Simulation summary

Within DFT-r2SCAN, HfOBr$_{2}$ (No. 71) is found to have an average volume per atom of 25.8 Å³ per atom.

Nb$_{3}$CsS$_{6}$ (No. 162) was studied in r2SCAN, from the optical spectrum, where its conduction-electron plasma energy equals 3.19 eV.

RbB$_{5}$C (No. 129) was studied in DFT-r2SCAN (remark: without LO-TO splitting), where its highest phonon wavenumber at q = 0 (without LO–TO splitting) equals 1188 cm^-1.

CsRb₂KW₂O₈ (P3̄m1) was studied in DFT-r2SCAN, where its formation energy per atom equals -2.37 eV per atom.

Ge$_{2}$ICl$_{7}$ (No. 146) was studied in DFT-HSE06, where its calculated min. direct gap equals 3.89 eV.

Pd₂KRb₃O₄ (C2, no. 5) was studied in DFT-HSE06, where its calculated min. direct gap equals 3.24 eV.

Within r2SCAN+rVV10, LaSeBr (No. 62) is found to have a formation energy per atom of -2.30 eV per atom.

Ga$_{5}$As$_{2}$PS$_{3}$ (No. 25) was studied in DFT-r2SCAN, where its average volume per atom equals 22.3 Å³ per atom.